Computed values

crystal & method & remark & ω_max(Γ) [1/cm] \\
\hline
perovskite HoVO3 & r2SCAN+U & without LO-TO splitting & 701 \\